DFT results

| formula | symmetry | system | method | remark | result |
|---|---|---|---|---|---|
| La$_2$ScAlO$_6$ | R-3 | +0.5% strain applied along the [1-100] axis | GGA-PBEsol | doubtful | directionally averaged hole effective mass (harmonic mean) 0.989 mₑ |
| rocksalt strontium monotelluride | - | -1.6% biaxial strain parallel to (001) | PBEsol+SOC | - | directionally averaged hole effective mass (harmonic mean) 0.285 mₑ |
| HfGeO4 | I-4m2 | - | GGA-PBEsol | - | directionally averaged hole effective mass (harmonic mean) 3.719 mₑ |
| W3MoSe8 | Pmm2 | +1.5% uniaxial strain along [010] | PBE+D3(BJ) | - | directionally averaged hole effective mass (harmonic mean) 0.925 mₑ; ΔE vs. the undeformed cell 0.731 meV per atom; axial stress under uniaxial loading (tensile positive) 0.863 GPa |
| rock-salt LiCl | Fm-3m | -1% biaxial strain in the (001) plane | WC | doubtful | directionally averaged hole effective mass (harmonic mean) 1.077 mₑ |
| TiWO5 | Pm | - | optB88-vdW | - | directionally averaged hole effective mass (harmonic mean) 1.895 mₑ |
| Na2H6SnS6 | - | sheet | GGA-PBEsol | doubtful | directionally averaged hole effective mass (harmonic mean) 2.715 mₑ |
| indium(II) sulfide | P6$_3$/mmc | fixed InSe cell | r2SCAN+rVV10+SOC | - | directionally averaged hole effective mass (harmonic mean) 0.432 mₑ; VRH shear modulus G 10.20 GPa; Hill-averaged Young's modulus 23.30 GPa; stiffness matrix element C11 61.44 GPa; stiffness matrix element C12 14.71 GPa |
| Sc2LuAlO6 | P-6m2 | at 3 GPa | r²SCAN | - | directionally averaged hole effective mass (harmonic mean) 1.380 mₑ |
| Sr$_3$ZrTi$_2$O$_9$ | P-3m1 | - | optB88-vdW | - | directionally averaged hole effective mass (harmonic mean) 1.204 mₑ |
| Zn$_3$WN$_4$ | Pmc2$_1$ | - | GGA-PBEsol | - | directionally averaged hole effective mass (harmonic mean) 1.389 mₑ; relative energy E$_{rel}$ (reference: Pmn21 ordering) 151.9 meV per atom |
| Li$_2$CS$_3$ | C2/m | - | GGA-PBE | doubtful | directionally averaged hole effective mass (harmonic mean) 1.000 mₑ |
| B$_3$P$_2$As | I-4m2 | -1% strain applied along the [100] axis | r²SCAN | - | directionally averaged hole effective mass (harmonic mean) 0.250 mₑ; ΔE vs. the undeformed cell 1.521 meV per atom; axial stress under uniaxial loading (tensile positive) -3.857 GPa |
| fluorite CdF2 | Fm-3m | - | GGA-PBE | - | directionally averaged hole effective mass (harmonic mean) 2.949 mₑ |
| Na4RuIrO6 | C2 | - | GGA-PBE | doubtful: the gap is so narrow that the bands may be inverted | directionally averaged hole effective mass (harmonic mean) 2.097 mₑ |
| SnGeSi2S8 | P3 | - | GGA-PBE | - | directionally averaged hole effective mass (harmonic mean) 1.157 mₑ |